Simulation summary

Compound & Space group & Theory & MAE/V [MJ/m³] & E_MCA [meV per magnetic atom] \\
\hline
Rh₂MnMg & P4/mmm & r2SCAN with spin–orbit coupling & 0.098 & 0.035 \\